r2SCAN+rVV10 run on SnIr2Te6 in C2/m finished: formation enthalpy = -0.21 eV/atom
r2SCAN+rVV10 run on Ba2GeP2 in P21/c finished: density of states effective mass for electrons = 1.0 m0, CB effective density of states at 300 K = 2.6e+19 cm^-3, energy difference between the first and second conduction bands = 0.20 eV, effective mass (holes) = 1.1 m0, hole density-of-states effective mass = 1.2 m0, 300 K effective density of valence-band states NV = 3.3e+19 cm^-3
DFT (r2SCAN) run on Cu3Al in P4/mmm finished: occupation n_3d per Cu atom = 9.7, occupied Cu 3d band center relative to the Fermi level = -3.53 eV, occupation n_3p per Al atom = 2.7, occupied Al 3p band center relative to the Fermi level = -4.12 eV
DFT (r2SCAN) run on YIr3Zn2 in P6/mmm finished: average QTAIM charge of Y = 1.90 e, average QTAIM charge of Ir = -0.86 e, average QTAIM charge of Zn = 0.33 e
DFT (r2SCAN) run on Y2InN in P63/mmc finished: absorption cross section per unit volume of a small sphere in water from 400 to 700 nm = 27 μm²/μm³, absorption cross section per unit volume of a small sphere in water from 700 to 1350 nm = 7.0 μm²/μm³
hybrid DFT (HSE06) run on Gd2Zr2O7 in C2/m finished: calculated VBM–CBM gap = 5.79 eV
DFT (r2SCAN) run on Ni15Zn4Sn in P4/mmm finished: occupation n_5p per Sn atom = 3.0, occupied Sn 5p band center relative to the Fermi level = -4.68 eV
DFT (r2SCAN) run on MnNi2AgN in P4/mmm finished: calculated VBM–CBM gap = 0.00 eV
DFT (r2SCAN) run on AgMnSe2 in P-3m1 finished: interband imaginary permittivity ε″ at 3 eV = 7.4, interband imaginary permittivity ε″ at 5 eV = 5.2
DFT (r2SCAN) run on LaRu2Al2B in P4/mmm finished: Vzz(B) = 1.65 ×10²¹ V/m², asymmetry parameter of the electric field gradient at B = 0.00, absolute value of eQV_zz/h at the boron nucleus = 1.62 MHz, max. NQR freq. (B) = 0.811 MHz
DFT (r2SCAN) run on MnRu3 in Imm2 finished: Mn 3d partial density of states at the Fermi level per eV per Mn atom = 0.50, Ru 4d partial density of states at the Fermi level per eV per Ru atom = 0.77
DFT (r2SCAN) run on InTaTeO5(TeO3) in Pca2_1 finished: average Bader volume of In = 11.7 Å^3, average Bader volume of Ta = 9.1 Å^3, average Bader volume of Te = 16.4 Å^3, average Bader volume of O = 13.3 Å^3